Relaxed structures from a DFT study of O3 adsorbed on Ir(111) precovered with 2.9 CH2CHCH2 per nm²

They can include metastable forms and reference structures, such as a clean host or a free molecule. Learned potentials proposed many of the starting structures, and made any amorphous part.

A slab (C9H15Ir96O3), relaxed in rev-vdW-DF2 with the first 64 atoms held:
123
Lattice="10.9144 0 0 -5.4572 9.4522 0 0 0 30" pbc="T T F"
Ir 1.364 0.788 6
Ir 4.093 0.788 6
Ir 6.822 0.788 6
Ir 9.55 0.788 6
Ir 0 3.151 6
Ir 2.729 3.151 6
Ir 5.457 3.151 6
Ir 8.186 3.151 6
Ir -1.364 5.514 6
Ir 1.364 5.514 6
Ir 4.093 5.514 6
Ir 6.822 5.514 6
Ir -2.729 7.877 6
Ir 0 7.877 6
Ir 2.729 7.877 6
Ir 5.457 7.877 6
Ir 0 0 8.228
Ir 2.729 0 8.228
Ir 5.457 0 8.228
Ir 8.186 0 8.228
Ir -1.364 2.363 8.228
Ir 1.364 2.363 8.228
Ir 4.093 2.363 8.228
Ir 6.822 2.363 8.228
Ir -2.729 4.726 8.228
Ir 0 4.726 8.228
Ir 2.729 4.726 8.228
Ir 5.457 4.726 8.228
Ir -4.093 7.089 8.228
Ir -1.364 7.089 8.228
Ir 1.364 7.089 8.228
Ir 4.093 7.089 8.228
Ir 0 1.575 10.456
Ir 2.729 1.575 10.456
Ir 5.457 1.575 10.456
Ir 8.186 1.575 10.456
Ir -1.364 3.938 10.456
Ir 1.364 3.938 10.456
Ir 4.093 3.938 10.456
Ir 6.822 3.938 10.456
Ir -2.729 6.301 10.456
Ir 0 6.301 10.456
Ir 2.729 6.301 10.456
Ir 5.457 6.301 10.456
Ir -4.093 8.665 10.456
Ir -1.364 8.665 10.456
Ir 1.364 8.665 10.456
Ir 4.093 8.665 10.456
Ir 1.364 0.788 12.684
Ir 4.093 0.788 12.684
Ir 6.822 0.788 12.684
Ir 9.55 0.788 12.684
Ir 0 3.151 12.684
Ir 2.729 3.151 12.684
Ir 5.457 3.151 12.684
Ir 8.186 3.151 12.684
Ir -1.364 5.514 12.684
Ir 1.364 5.514 12.684
Ir 4.093 5.514 12.684
Ir 6.822 5.514 12.684
Ir -2.729 7.877 12.684
Ir 0 7.877 12.684
Ir 2.729 7.877 12.684
Ir 5.457 7.877 12.684
Ir 0.018 0.004 14.899
Ir 2.722 0.018 14.914
Ir 5.463 0.022 14.921
Ir -1.352 2.342 14.904
Ir 1.381 2.338 14.95
Ir 4.094 2.405 14.924
Ir 0.02 4.711 14.862
Ir 5.445 4.715 14.938
Ir 8.171 4.718 14.906
Ir -4.083 7.082 14.904
Ir -1.373 7.077 14.875
Ir 1.37 7.096 14.895
Ir 4.096 7.088 14.907
Ir 2.728 9.45 14.884
Ir 6.801 2.372 14.954
Ir 2.755 4.74 14.963
Ir -1.326 3.917 17.037
Ir -0.021 6.263 17.027
Ir 5.454 6.341 17.039
Ir -1.364 8.578 17.015
Ir 4.093 8.677 17.024
Ir 2.787 1.522 17.132
Ir 8.216 1.555 17.052
Ir 1.323 3.949 17.056
Ir 1.366 8.658 17.129
Ir 5.47 1.508 17.153
Ir 6.872 3.905 17.203
Ir 4.088 3.982 17.194
Ir -2.689 6.285 17.167
Ir -4.087 8.652 17.159
Ir 0 1.586 17.329
Ir 2.71 6.341 17.271
O 3.402 1.422 19.016
O 4.835 1.37 19.022
O 4.052 3.924 18.975
C 1.409 8.436 19.245
C 0.037 0.561 19.316
C 6.959 5.081 19.285
C -2.775 5.945 19.269
C 1.76 7.015 19.316
C -4.386 8.959 19.252
C 0.304 1.957 19.439
C 6.998 3.664 19.363
H 5.98 5.556 19.441
C 3.092 6.54 19.408
H 0.949 6.305 19.517
H 9.934 0.23 19.558
H -1.86 5.439 19.605
H 3.875 7.275 19.624
H 0.414 8.682 19.632
H 1.325 2.282 19.66
H 6.096 3.143 19.694
H 7.948 3.203 19.652
H 6.18 8.019 19.701
H 2.175 9.105 19.662
H -3.419 9.271 19.669
H -0.48 2.602 19.843
H 3.281 5.533 19.79
H -2.906 6.91 19.769

A slab (C9H15Ir96O3), relaxed in rev-vdW-DF2 with the first 64 atoms held:
123
Lattice="10.9144 0 0 -5.4572 9.4522 0 0 0 30" pbc="T T F"
Ir 1.364 0.788 6
Ir 4.093 0.788 6
Ir 6.822 0.788 6
Ir 9.55 0.788 6
Ir 0 3.151 6
Ir 2.729 3.151 6
Ir 5.457 3.151 6
Ir 8.186 3.151 6
Ir -1.364 5.514 6
Ir 1.364 5.514 6
Ir 4.093 5.514 6
Ir 6.822 5.514 6
Ir -2.729 7.877 6
Ir 0 7.877 6
Ir 2.729 7.877 6
Ir 5.457 7.877 6
Ir 0 0 8.228
Ir 2.729 0 8.228
Ir 5.457 0 8.228
Ir 8.186 0 8.228
Ir -1.364 2.363 8.228
Ir 1.364 2.363 8.228
Ir 4.093 2.363 8.228
Ir 6.822 2.363 8.228
Ir -2.729 4.726 8.228
Ir 0 4.726 8.228
Ir 2.729 4.726 8.228
Ir 5.457 4.726 8.228
Ir -4.093 7.089 8.228
Ir -1.364 7.089 8.228
Ir 1.364 7.089 8.228
Ir 4.093 7.089 8.228
Ir 0 1.575 10.456
Ir 2.729 1.575 10.456
Ir 5.457 1.575 10.456
Ir 8.186 1.575 10.456
Ir -1.364 3.938 10.456
Ir 1.364 3.938 10.456
Ir 4.093 3.938 10.456
Ir 6.822 3.938 10.456
Ir -2.729 6.301 10.456
Ir 0 6.301 10.456
Ir 2.729 6.301 10.456
Ir 5.457 6.301 10.456
Ir -4.093 8.665 10.456
Ir -1.364 8.665 10.456
Ir 1.364 8.665 10.456
Ir 4.093 8.665 10.456
Ir 1.364 0.788 12.684
Ir 4.093 0.788 12.684
Ir 6.822 0.788 12.684
Ir 9.55 0.788 12.684
Ir 0 3.151 12.684
Ir 2.729 3.151 12.684
Ir 5.457 3.151 12.684
Ir 8.186 3.151 12.684
Ir -1.364 5.514 12.684
Ir 1.364 5.514 12.684
Ir 4.093 5.514 12.684
Ir 6.822 5.514 12.684
Ir -2.729 7.877 12.684
Ir 0 7.877 12.684
Ir 2.729 7.877 12.684
Ir 5.457 7.877 12.684
Ir 5.474 0.01 14.923
Ir 6.811 2.35 14.919
Ir 1.365 2.359 14.879
Ir 4.104 2.362 14.891
Ir 9.538 2.361 14.922
Ir -0.005 4.728 14.916
Ir 2.751 4.729 14.924
Ir 8.186 4.714 14.879
Ir -1.346 7.086 14.871
Ir 1.377 7.086 14.915
Ir 4.093 7.08 14.911
Ir 6.815 7.083 14.916
Ir -2.736 9.437 14.909
Ir 5.449 9.431 14.89
Ir 8.192 0.007 14.952
Ir 5.457 4.733 14.963
Ir 0.039 1.553 17.047
Ir 1.364 3.879 17.036
Ir 6.841 3.942 17.049
Ir -2.672 6.287 17.042
Ir -1.382 8.639 17.03
Ir 5.461 1.536 17.133
Ir 2.717 1.563 17.059
Ir 4.075 3.931 17.141
Ir 2.721 6.258 17.133
Ir 1.343 8.65 17.145
Ir 4.086 8.65 17.058
Ir 8.221 1.544 17.19
Ir -1.326 3.943 17.169
Ir 0.003 6.305 17.17
Ir 5.5 6.281 17.215
Ir -4.061 8.666 17.164
O 5.22 1.617 19.102
O 4.039 3.634 19.135
C 2.118 6.044 19.169
C 0.789 6.718 19.162
C 0.926 8.2 19.189
C 8.278 1.59 19.338
C 8.269 3.02 19.263
C -1.467 3.855 19.305
C 5.574 7.597 19.293
C -4.206 8.507 19.288
O 3.925 2.258 19.436
H 7.281 3.505 19.365
C 5.685 6.177 19.364
H 4.575 8.039 19.433
H 2.092 4.985 19.465
H 0.032 8.742 19.525
H 1.043 0.05 19.699
H 7.359 1.142 19.719
H 9.203 1.137 19.715
H -0.57 3.378 19.718
H -1.634 4.868 19.686
H 6.667 5.79 19.66
H -3.277 8.079 19.686
H 4.847 5.599 19.759
H 0.011 6.282 19.813
H 2.875 6.574 19.774
H 1.811 8.538 19.754

A slab (C9H15Ir96O3), relaxed in rev-vdW-DF2 with the first 64 atoms held:
123
Lattice="10.9144 0 0 -5.4572 9.4522 0 0 0 30" pbc="T T F"
Ir 1.364 0.788 6
Ir 4.093 0.788 6
Ir 6.822 0.788 6
Ir 9.55 0.788 6
Ir 0 3.151 6
Ir 2.729 3.151 6
Ir 5.457 3.151 6
Ir 8.186 3.151 6
Ir -1.364 5.514 6
Ir 1.364 5.514 6
Ir 4.093 5.514 6
Ir 6.822 5.514 6
Ir -2.729 7.877 6
Ir 0 7.877 6
Ir 2.729 7.877 6
Ir 5.457 7.877 6
Ir 0 0 8.228
Ir 2.729 0 8.228
Ir 5.457 0 8.228
Ir 8.186 0 8.228
Ir -1.364 2.363 8.228
Ir 1.364 2.363 8.228
Ir 4.093 2.363 8.228
Ir 6.822 2.363 8.228
Ir -2.729 4.726 8.228
Ir 0 4.726 8.228
Ir 2.729 4.726 8.228
Ir 5.457 4.726 8.228
Ir -4.093 7.089 8.228
Ir -1.364 7.089 8.228
Ir 1.364 7.089 8.228
Ir 4.093 7.089 8.228
Ir 0 1.575 10.456
Ir 2.729 1.575 10.456
Ir 5.457 1.575 10.456
Ir 8.186 1.575 10.456
Ir -1.364 3.938 10.456
Ir 1.364 3.938 10.456
Ir 4.093 3.938 10.456
Ir 6.822 3.938 10.456
Ir -2.729 6.301 10.456
Ir 0 6.301 10.456
Ir 2.729 6.301 10.456
Ir 5.457 6.301 10.456
Ir -4.093 8.665 10.456
Ir -1.364 8.665 10.456
Ir 1.364 8.665 10.456
Ir 4.093 8.665 10.456
Ir 1.364 0.788 12.684
Ir 4.093 0.788 12.684
Ir 6.822 0.788 12.684
Ir 9.55 0.788 12.684
Ir 0 3.151 12.684
Ir 2.729 3.151 12.684
Ir 5.457 3.151 12.684
Ir 8.186 3.151 12.684
Ir -1.364 5.514 12.684
Ir 1.364 5.514 12.684
Ir 4.093 5.514 12.684
Ir 6.822 5.514 12.684
Ir -2.729 7.877 12.684
Ir 0 7.877 12.684
Ir 2.729 7.877 12.684
Ir 5.457 7.877 12.684
Ir 0.013 0.003 14.907
Ir 2.72 0.019 14.916
Ir 5.464 0.023 14.925
Ir -1.353 2.342 14.904
Ir 1.383 2.34 14.946
Ir 4.096 2.406 14.926
Ir 0.018 4.713 14.858
Ir 5.445 4.716 14.941
Ir 8.171 4.72 14.905
Ir -4.085 7.085 14.905
Ir -1.378 7.082 14.87
Ir 1.37 7.093 14.897
Ir 4.097 7.084 14.903
Ir 2.727 9.451 14.882
Ir 6.804 2.372 14.954
Ir 2.755 4.738 14.96
Ir 8.219 1.555 17.05
Ir -1.324 3.921 17.035
Ir 1.321 3.945 17.047
Ir -0.031 6.274 17.022
Ir 5.449 6.342 17.046
Ir -1.365 8.58 17.017
Ir 4.096 8.665 17.022
Ir 2.791 1.524 17.135
Ir 1.356 8.653 17.137
Ir 5.472 1.508 17.155
Ir 6.877 3.905 17.2
Ir 4.097 3.986 17.193
Ir -2.693 6.287 17.169
Ir -4.09 8.657 17.164
Ir -0.003 1.586 17.33
Ir 2.683 6.328 17.264
O 3.411 1.435 19.019
O 4.844 1.381 19.024
O 4.12 3.971 18.976
C 1.534 8.496 19.248
C 0.044 0.602 19.322
C 6.967 5.081 19.288
C -2.779 5.958 19.272
C 2.549 7.438 19.331
C -4.396 8.979 19.257
C 0.336 1.993 19.431
C 7.024 3.663 19.36
H 5.981 5.541 19.445
C 2.233 6.059 19.387
H 9.939 0.295 19.584
H 1.364 2.307 19.639
H 7.982 3.215 19.643
H -1.856 5.467 19.61
H 1.184 5.788 19.555
H 3.575 7.731 19.58
H 7.316 0.01 19.656
H 6.13 3.132 19.695
H 6.153 8.045 19.705
H 0.554 8.207 19.651
H -3.424 9.275 19.677
H -0.435 2.654 19.836
H 2.966 5.347 19.776
H -2.923 6.923 19.767

A slab (C9H15Ir96O3), relaxed in rev-vdW-DF2 with the first 64 atoms held:
123
Lattice="10.9144 0 0 -5.4572 9.4522 0 0 0 30" pbc="T T F"
Ir 1.364 0.788 6
Ir 4.093 0.788 6
Ir 6.822 0.788 6
Ir 9.55 0.788 6
Ir 0 3.151 6
Ir 2.729 3.151 6
Ir 5.457 3.151 6
Ir 8.186 3.151 6
Ir -1.364 5.514 6
Ir 1.364 5.514 6
Ir 4.093 5.514 6
Ir 6.822 5.514 6
Ir -2.729 7.877 6
Ir 0 7.877 6
Ir 2.729 7.877 6
Ir 5.457 7.877 6
Ir 0 0 8.228
Ir 2.729 0 8.228
Ir 5.457 0 8.228
Ir 8.186 0 8.228
Ir -1.364 2.363 8.228
Ir 1.364 2.363 8.228
Ir 4.093 2.363 8.228
Ir 6.822 2.363 8.228
Ir -2.729 4.726 8.228
Ir 0 4.726 8.228
Ir 2.729 4.726 8.228
Ir 5.457 4.726 8.228
Ir -4.093 7.089 8.228
Ir -1.364 7.089 8.228
Ir 1.364 7.089 8.228
Ir 4.093 7.089 8.228
Ir 0 1.575 10.456
Ir 2.729 1.575 10.456
Ir 5.457 1.575 10.456
Ir 8.186 1.575 10.456
Ir -1.364 3.938 10.456
Ir 1.364 3.938 10.456
Ir 4.093 3.938 10.456
Ir 6.822 3.938 10.456
Ir -2.729 6.301 10.456
Ir 0 6.301 10.456
Ir 2.729 6.301 10.456
Ir 5.457 6.301 10.456
Ir -4.093 8.665 10.456
Ir -1.364 8.665 10.456
Ir 1.364 8.665 10.456
Ir 4.093 8.665 10.456
Ir 1.364 0.788 12.684
Ir 4.093 0.788 12.684
Ir 6.822 0.788 12.684
Ir 9.55 0.788 12.684
Ir 0 3.151 12.684
Ir 2.729 3.151 12.684
Ir 5.457 3.151 12.684
Ir 8.186 3.151 12.684
Ir -1.364 5.514 12.684
Ir 1.364 5.514 12.684
Ir 4.093 5.514 12.684
Ir 6.822 5.514 12.684
Ir -2.729 7.877 12.684
Ir 0 7.877 12.684
Ir 2.729 7.877 12.684
Ir 5.457 7.877 12.684
Ir 0.005 0.013 14.901
Ir 2.741 0.019 14.915
Ir 5.479 0.016 14.935
Ir 1.378 2.344 14.912
Ir 4.141 2.339 14.919
Ir -1.353 2.368 14.903
Ir 6.815 2.36 14.941
Ir -0.014 4.726 14.894
Ir 2.752 4.704 14.9
Ir 8.176 4.711 14.907
Ir -1.359 7.085 14.885
Ir 1.358 7.085 14.902
Ir 4.109 7.083 14.895
Ir 6.813 7.077 14.9
Ir 2.725 9.438 14.913
Ir 5.454 4.719 14.961
Ir 8.231 1.558 17.04
Ir 1.339 3.983 17.005
Ir -2.703 6.32 17.041
Ir 2.743 6.283 17.035
Ir -4.072 8.653 17.05
Ir -1.402 8.653 17.043
Ir 4.123 8.666 17.042
Ir 4.018 3.937 17.129
Ir 0 6.293 17.143
Ir 5.522 1.546 17.188
Ir 2.732 1.583 17.16
Ir -1.377 3.931 17.167
Ir 6.832 3.966 17.157
Ir 1.425 8.613 17.228
Ir 0.022 1.555 17.257
Ir 5.466 6.334 17.284
O 5.582 1.519 18.968
O 2.987 2.151 19.037
O 3.595 3.453 19.02
C 0.035 2.607 19.25
C -1.17 3.447 19.235
C 6.564 4.345 19.244
C 0.152 6.635 19.244
C 6.306 5.793 19.294
C 0.474 8.068 19.266
C 0.01 1.192 19.399
H 1 3.103 19.419
C 5.015 6.381 19.409
C 1.788 8.597 19.378
H -0.351 8.771 19.444
H 7.17 6.439 19.508
H 8.863 2.88 19.564
H 5.726 3.722 19.577
H 7.343 0.174 19.733
H 0.923 0.69 19.727
H 9.99 0.718 19.715
H 4.169 5.734 19.661
H 0.942 5.993 19.661
H -0.826 6.422 19.696
H 2.596 7.914 19.657
H 7.486 4.075 19.763
H -1.063 4.382 19.799
H 4.943 7.407 19.781

A slab (C9H15Ir96O3), relaxed in rev-vdW-DF2 with the first 64 atoms held:
123
Lattice="10.9144 0 0 -5.4572 9.4522 0 0 0 30" pbc="T T F"
Ir 1.364 0.788 6
Ir 4.093 0.788 6
Ir 6.822 0.788 6
Ir 9.55 0.788 6
Ir 0 3.151 6
Ir 2.729 3.151 6
Ir 5.457 3.151 6
Ir 8.186 3.151 6
Ir -1.364 5.514 6
Ir 1.364 5.514 6
Ir 4.093 5.514 6
Ir 6.822 5.514 6
Ir -2.729 7.877 6
Ir 0 7.877 6
Ir 2.729 7.877 6
Ir 5.457 7.877 6
Ir 0 0 8.228
Ir 2.729 0 8.228
Ir 5.457 0 8.228
Ir 8.186 0 8.228
Ir -1.364 2.363 8.228
Ir 1.364 2.363 8.228
Ir 4.093 2.363 8.228
Ir 6.822 2.363 8.228
Ir -2.729 4.726 8.228
Ir 0 4.726 8.228
Ir 2.729 4.726 8.228
Ir 5.457 4.726 8.228
Ir -4.093 7.089 8.228
Ir -1.364 7.089 8.228
Ir 1.364 7.089 8.228
Ir 4.093 7.089 8.228
Ir 0 1.575 10.456
Ir 2.729 1.575 10.456
Ir 5.457 1.575 10.456
Ir 8.186 1.575 10.456
Ir -1.364 3.938 10.456
Ir 1.364 3.938 10.456
Ir 4.093 3.938 10.456
Ir 6.822 3.938 10.456
Ir -2.729 6.301 10.456
Ir 0 6.301 10.456
Ir 2.729 6.301 10.456
Ir 5.457 6.301 10.456
Ir -4.093 8.665 10.456
Ir -1.364 8.665 10.456
Ir 1.364 8.665 10.456
Ir 4.093 8.665 10.456
Ir 1.364 0.788 12.684
Ir 4.093 0.788 12.684
Ir 6.822 0.788 12.684
Ir 9.55 0.788 12.684
Ir 0 3.151 12.684
Ir 2.729 3.151 12.684
Ir 5.457 3.151 12.684
Ir 8.186 3.151 12.684
Ir -1.364 5.514 12.684
Ir 1.364 5.514 12.684
Ir 4.093 5.514 12.684
Ir 6.822 5.514 12.684
Ir -2.729 7.877 12.684
Ir 0 7.877 12.684
Ir 2.729 7.877 12.684
Ir 5.457 7.877 12.684
Ir 5.472 0.012 14.924
Ir 8.185 0.009 14.937
Ir 6.81 2.349 14.92
Ir 1.364 2.357 14.878
Ir 4.103 2.363 14.897
Ir 9.539 2.362 14.922
Ir -2.724 4.718 14.885
Ir -0.005 4.729 14.92
Ir 2.749 4.729 14.926
Ir 5.459 4.719 14.938
Ir -1.347 7.091 14.872
Ir 1.378 7.087 14.915
Ir 4.101 7.081 14.911
Ir 6.816 7.086 14.907
Ir -2.74 9.432 14.915
Ir 5.457 9.427 14.901
Ir 0.038 1.554 17.048
Ir 1.369 3.882 17.04
Ir 6.837 3.959 17.047
Ir -2.679 6.288 17.038
Ir -1.377 8.648 17.033
Ir 5.461 1.544 17.139
Ir 2.719 1.569 17.053
Ir 4.084 3.943 17.147
Ir 2.73 6.266 17.137
Ir 5.473 6.309 17.142
Ir 4.089 8.65 17.052
Ir 1.351 8.655 17.145
Ir 8.221 1.548 17.177
Ir -1.325 3.947 17.176
Ir 0.004 6.316 17.166
Ir -4.069 8.664 17.306
O 5.254 1.644 19.114
O 4.151 3.709 19.142
C 2.092 6.003 19.159
C 5.692 6.643 19.243
C 0.787 6.721 19.16
C 0.964 8.2 19.191
C 8.273 1.63 19.323
C 8.291 3.063 19.266
C -1.435 3.874 19.317
C -4.095 7.592 19.292
H 7.313 3.568 19.364
H 2.024 4.938 19.43
C -4.233 9.003 19.438
O 4.015 2.342 19.493
H -3.101 7.163 19.481
H 0.088 8.763 19.541
H 4.76 7.076 19.631
H 7.345 1.198 19.705
H 9.186 1.16 19.706
H -0.542 3.382 19.722
H -1.583 4.89 19.697
H 5.893 5.671 19.714
H 1.867 8.514 19.74
H -5.215 9.4 19.713
H 2.071 0.134 19.809
H -0.001 6.309 19.813
H 2.873 6.481 19.776

A slab (C9H15Ir96O3), relaxed in rev-vdW-DF2 with the first 64 atoms held:
123
Lattice="10.9144 0 0 -5.4572 9.4522 0 0 0 30" pbc="T T F"
Ir 1.364 0.788 6
Ir 4.093 0.788 6
Ir 6.822 0.788 6
Ir 9.55 0.788 6
Ir 0 3.151 6
Ir 2.729 3.151 6
Ir 5.457 3.151 6
Ir 8.186 3.151 6
Ir -1.364 5.514 6
Ir 1.364 5.514 6
Ir 4.093 5.514 6
Ir 6.822 5.514 6
Ir -2.729 7.877 6
Ir 0 7.877 6
Ir 2.729 7.877 6
Ir 5.457 7.877 6
Ir 0 0 8.228
Ir 2.729 0 8.228
Ir 5.457 0 8.228
Ir 8.186 0 8.228
Ir -1.364 2.363 8.228
Ir 1.364 2.363 8.228
Ir 4.093 2.363 8.228
Ir 6.822 2.363 8.228
Ir -2.729 4.726 8.228
Ir 0 4.726 8.228
Ir 2.729 4.726 8.228
Ir 5.457 4.726 8.228
Ir -4.093 7.089 8.228
Ir -1.364 7.089 8.228
Ir 1.364 7.089 8.228
Ir 4.093 7.089 8.228
Ir 0 1.575 10.456
Ir 2.729 1.575 10.456
Ir 5.457 1.575 10.456
Ir 8.186 1.575 10.456
Ir -1.364 3.938 10.456
Ir 1.364 3.938 10.456
Ir 4.093 3.938 10.456
Ir 6.822 3.938 10.456
Ir -2.729 6.301 10.456
Ir 0 6.301 10.456
Ir 2.729 6.301 10.456
Ir 5.457 6.301 10.456
Ir -4.093 8.665 10.456
Ir -1.364 8.665 10.456
Ir 1.364 8.665 10.456
Ir 4.093 8.665 10.456
Ir 1.364 0.788 12.684
Ir 4.093 0.788 12.684
Ir 6.822 0.788 12.684
Ir 9.55 0.788 12.684
Ir 0 3.151 12.684
Ir 2.729 3.151 12.684
Ir 5.457 3.151 12.684
Ir 8.186 3.151 12.684
Ir -1.364 5.514 12.684
Ir 1.364 5.514 12.684
Ir 4.093 5.514 12.684
Ir 6.822 5.514 12.684
Ir -2.729 7.877 12.684
Ir 0 7.877 12.684
Ir 2.729 7.877 12.684
Ir 5.457 7.877 12.684
Ir 2.742 0.001 14.92
Ir 8.186 0.005 14.901
Ir -1.364 2.37 14.918
Ir 1.385 2.355 14.916
Ir 4.09 2.356 14.896
Ir 6.831 2.355 14.903
Ir -2.713 4.722 14.9
Ir -0.011 4.711 14.921
Ir 2.734 4.736 14.906
Ir 5.463 4.73 14.906
Ir -1.361 7.093 14.909
Ir 1.386 7.08 14.921
Ir 4.09 7.077 14.908
Ir 6.82 7.078 14.897
Ir -5.453 9.446 14.883
Ir -0.01 9.444 14.893
Ir 5.485 1.587 17.044
Ir 1.377 3.935 17.049
Ir 4.104 3.915 17.044
Ir 4.104 8.691 17.043
Ir 0.028 1.541 17.051
Ir 6.811 3.95 17.053
Ir -2.728 6.311 17.064
Ir -0.005 6.31 17.059
Ir -4.12 8.643 17.051
Ir 1.364 8.676 17.06
Ir 8.197 1.553 17.17
Ir 5.469 6.287 17.165
Ir -1.355 8.645 17.165
Ir 2.728 1.578 17.293
Ir -1.35 3.946 17.26
Ir 2.704 6.307 17.288
C 5.038 6.244 19.25
C 3.708 0.99 19.294
C 8.379 1.892 19.268
C 8.629 3.341 19.296
C 3.662 6.762 19.297
C -1.47 9 19.257
C 2.404 1.55 19.433
C -0.996 3.935 19.404
C 2.493 5.959 19.422
H 4.564 1.656 19.477
H 7.77 3.995 19.502
H 3.56 7.836 19.5
H 5.129 5.212 19.617
H -2.29 8.38 19.644
H 1.59 0.876 19.715
H 9.216 1.297 19.659
H 7.43 1.607 19.74
H -0.154 3.285 19.663
H 2.617 4.903 19.678
H 5.776 6.91 19.72
H -0.505 8.732 19.708
H 2.318 2.566 19.829
H -0.939 4.953 19.796
H 1.577 6.417 19.805
O -2.861 6.267 20.506
O -4.014 8.068 21.136
O -3.322 7.01 21.497

A slab (C9H15Ir96O3), relaxed in rev-vdW-DF2 with the first 64 atoms held:
123
Lattice="10.9144 0 0 -5.4572 9.4522 0 0 0 30" pbc="T T F"
Ir 1.364 0.788 6
Ir 4.093 0.788 6
Ir 6.822 0.788 6
Ir 9.55 0.788 6
Ir 0 3.151 6
Ir 2.729 3.151 6
Ir 5.457 3.151 6
Ir 8.186 3.151 6
Ir -1.364 5.514 6
Ir 1.364 5.514 6
Ir 4.093 5.514 6
Ir 6.822 5.514 6
Ir -2.729 7.877 6
Ir 0 7.877 6
Ir 2.729 7.877 6
Ir 5.457 7.877 6
Ir 0 0 8.228
Ir 2.729 0 8.228
Ir 5.457 0 8.228
Ir 8.186 0 8.228
Ir -1.364 2.363 8.228
Ir 1.364 2.363 8.228
Ir 4.093 2.363 8.228
Ir 6.822 2.363 8.228
Ir -2.729 4.726 8.228
Ir 0 4.726 8.228
Ir 2.729 4.726 8.228
Ir 5.457 4.726 8.228
Ir -4.093 7.089 8.228
Ir -1.364 7.089 8.228
Ir 1.364 7.089 8.228
Ir 4.093 7.089 8.228
Ir 0 1.575 10.456
Ir 2.729 1.575 10.456
Ir 5.457 1.575 10.456
Ir 8.186 1.575 10.456
Ir -1.364 3.938 10.456
Ir 1.364 3.938 10.456
Ir 4.093 3.938 10.456
Ir 6.822 3.938 10.456
Ir -2.729 6.301 10.456
Ir 0 6.301 10.456
Ir 2.729 6.301 10.456
Ir 5.457 6.301 10.456
Ir -4.093 8.665 10.456
Ir -1.364 8.665 10.456
Ir 1.364 8.665 10.456
Ir 4.093 8.665 10.456
Ir 1.364 0.788 12.684
Ir 4.093 0.788 12.684
Ir 6.822 0.788 12.684
Ir 9.55 0.788 12.684
Ir 0 3.151 12.684
Ir 2.729 3.151 12.684
Ir 5.457 3.151 12.684
Ir 8.186 3.151 12.684
Ir -1.364 5.514 12.684
Ir 1.364 5.514 12.684
Ir 4.093 5.514 12.684
Ir 6.822 5.514 12.684
Ir -2.729 7.877 12.684
Ir 0 7.877 12.684
Ir 2.729 7.877 12.684
Ir 5.457 7.877 12.684
Ir 1.377 7.08 14.848
Ir -1.362 2.365 14.885
Ir 1.367 2.367 14.871
Ir 4.102 2.369 14.881
Ir 6.825 2.373 14.876
Ir -2.718 4.717 14.929
Ir 0.006 4.718 14.944
Ir 2.73 4.722 14.944
Ir 5.462 4.731 14.912
Ir -4.09 7.088 14.909
Ir -1.352 7.09 14.906
Ir 4.106 7.084 14.939
Ir -5.451 9.44 14.931
Ir -2.714 9.439 14.905
Ir 0.003 9.437 14.914
Ir 2.758 9.429 14.94
Ir 0.005 1.567 17.04
Ir 2.748 1.592 17.024
Ir 5.48 1.568 17.029
Ir -2.688 6.294 17.034
Ir 8.166 1.59 17.051
Ir 4.103 3.896 17.14
Ir 0.007 6.315 17.094
Ir 2.772 6.281 17.116
Ir 5.512 6.3 17.135
Ir -4.062 8.693 17.149
Ir 1.372 8.685 17.103
Ir -1.393 3.937 17.189
Ir 1.393 3.913 17.174
Ir 6.806 3.919 17.192
Ir 4.11 8.694 17.232
Ir -1.359 8.69 17.281
O 1.398 7.092 18.406
C 4.625 3.765 19.2
C 5.987 4.361 19.178
C 5.941 5.844 19.181
C -3.651 8.863 19.243
O 4.056 8.859 19.19
C -0.054 3.262 19.278
C -1.314 3.942 19.342
C 1.238 3.896 19.309
C -2.304 8.272 19.301
H -0.082 2.161 19.373
C -1.085 8.995 19.411
H 1.798 0.469 19.545
H 6.881 6.29 19.524
H -2.251 7.195 19.508
H 4.6 2.729 19.564
H 4.327 0.603 19.676
H 2.041 3.269 19.709
H 8.765 3.348 19.724
H 3.893 4.385 19.74
H 1.26 4.927 19.685
H -1.281 4.97 19.72
H 5.083 6.285 19.721
H 6.74 3.884 19.828
H -4.423 8.303 19.781
H -0.192 8.473 19.765
O 3.621 7.92 19.975
